DFT results

At the r²SCAN+rVV10 level, cubic RuO4 shows a Fröhlich coupling α of the electrons of 0.52, a binding of the electrons' large polaron of 48.5 meV, a mass of the electrons' large polaron of 2.736 mₑ, a Fröhlich coupling α of the holes of 0.72, a static permittivity behind the polarons of 3.6 and a mean energy of the longitudinal polar phonons of 93 meV. At the the study of adsorption in HSE06 (starting from r²SCAN's structures) level, a (100)-oriented surface of Pr2VO4(AsO4) [#119] shows an adsorption energy of H by HSE06 of -0.24 eV. At the r2SCAN meta-GGA level, Fe2Ni2Ga [#166] shows a volume of 11.7 Å³ per atom. At the r2SCAN meta-GGA level, Ca7V3N9 [#4] shows a density of 3.42 g/cm³ and a cohesive energy of 5.11 eV/atom. At the r2SCAN meta-GGA level, Sr4Al6O12S [I-43m] shows a density of 3.07 g/cm³, an energy above competing phases of 9 meV/atom and a cohesive energy of 6.10 eV/atom. According to r2SCAN meta-GGA, a dilute solid solution of indium in trigonal V6C5 has a heat of solution of In of 3.93 eV, a heat of solution of In at saturation of 3.93 eV and a change of volume by one atom of In of 6.8 Å³. According to r²SCAN+rVV10, ordered Cd0.2Zn0.8Te [#156] has a flatness of the equilibrium shape of 1. According to r²SCAN+rVV10, BiCoO3 [#62] (face: (0 1 0)) has a surface energy of the lowest termination of (010) of 0.70 J/m² and a work function of the lowest termination of (010) of 3.13 eV.